DFT results

r2SCAN+SOC predicts that LaPdGaAl2 (Imm2) has a ΔHf of -0.75 eV per atom.

mBEEF gives Co6BSn2 (Fm-3m) (remark: doubtful) a ΔHf of 0.00 eV per atom.

GGA-PBEsol gives orthorhombic Ag3LaMg3Y2 (Amm2) a ΔHf of -0.28 eV per atom.

r²SCAN predicts that Li2TlAsSe2S2 (Fmm2) has a ΔHf of -0.73 eV per atom.